Computed values

crystal; space group; theory; K0 [GPa]
Cr3Ir4W; I4/mmm; r2SCAN meta-GGA; 240
Tm3Cu4Si4; Immm; r2SCAN meta-GGA; 121
AgMgSrZn; R3m; r2SCAN meta-GGA; 36
Cu8Sn4Sr3; P63mc; r2SCAN meta-GGA; 68